| compound | system | functional | remark | result |
|---|---|---|---|---|
| fluorinated monoclinic HfO$_2$($\bar{1}$11) surface (18.3 F/nm²) | C atom (bonded to 2 H, C and Al; one of 2 alike) of intact adsorbed AlEt3, 0.76 nm⁻² coverage | r2SCAN ΔSCF on r2SCAN+rVV10 geometries | not checked against measurements; the surface is metastable, as it has a lower form; partly dissociated, with a bond stretched by over 18%; a bond of the surface opens | C 1s BE shift from C bound to 2 H, C and Al in gas-phase TEAl 0.13 eV; initial-state core-level binding-energy shift of C 1s relative to C bonded to 2 H, C and Al in TEAl gas 1.06 eV; carbon 1s core-level shift, final-state component, relative to C bonded to 2 H, C and Al in gaseous triethylaluminum (TEAl) -0.93 eV |
| a-GaZnO (Ga:Zn = 5:1) | O atom (bonded to 3 Ga; 2.81 Å from the defect) at interstitial H (charge -1; as a hydroxyl; nearest metals Ga at 2.3 Å, Ga at 2.6 Å, Ga at 2.7 Å, Zn at 3.0 Å and Ga at 3.2 Å) | LAK on r2SCAN geometries | such values missed their lab check; a learned potential made the glass; metals trap two of the electrons; includes a lasting rearrangement of the glass | ¹⁷O NMR quadrupolar coupling parameter C_Q 5.64 MHz |